Calculations on Sr adatom on a free-standing 1H-WS2 monolayer with two neighbouring V_S2 column vacancies, top and bottom S missing in each with RPBE on r2SCAN+rVV10 geometries (remark: the same calculation in r2SCAN+rVV10 missed its lab check) yield a depth of the deepest binding site below the free-atom energy (positive if bound) of 2.98 eV, an energy at the penetration transition state, referenced to the free atom of 2.63 eV, a ΔE at the most stable site, relative to an adatom on the defect-free sheet of -2.75 eV and a saddle-point energy for permeation through the sheet, relative to an adatom on the pristine sheet of 2.86 eV. Calculations on the Ti_Al-N_i pair in RuAl (ruthenium monoaluminide) (Pm-3m) (CsCl-type structure, 108-site supercell, separation 4.51 Å, 1 shared host neighbour, N with 2 Al and 4 Ru neighbours) with RPBE on rescaled r2SCAN geometries (remark: not checked against measurements) yield a binding energy (positive for attraction) of -0.001 eV. Calculations on the Cu-B pair (Cu on Ru's site and interstitial B) in Ru (P63/mmc) (96-site supercell, 4.49 Å apart, sharing 1 host neighbour, B beside 6 Ru) with r2SCAN (remark: not checked against measurements) yield a binding energy (positive for attraction) of 0.052 eV. Calculations on one F atom on freestanding graphene bearing a divacancy whose 4 pore-rim carbon atoms have been exchanged for O with rev-vdW-DF2 on r2SCAN+rVV10 geometries (remark: barely checked against measurements) yield an E(host) + E(free atom) − E(host + atom) at the lowest-energy site of 3.32 eV, a ΔE relative to ½ F2, deepest site of -2.15 eV and a ΔE vs a pristine-sheet adatom (deepest site) of -1.43 eV.